DFT results

formula, space group, case, functional, calculated least direct gap [eV]
B6Na3O13V, #19, with r2SCAN cell and atomic positions, DD-RSH-CAM, 8.07